Calculated properties

Crystal & Symmetry & Case & Functional & Result \\
\hline
Nb6CoCu & Pm-3 & -0.8% uniaxial strain along [001] & PBEsol & volume 15.9 Å³/atom \\
Ta2O5 & Pmmn & +3% uniaxial strain along [001], other dimensions held & PBEsol & mean distance to the nearest neighbour 1.896 Å; shortest distance from Ta to its first shell of neighbours 1.841 Å; longest distance from Ta to its first shell of neighbours 2.197 Å \\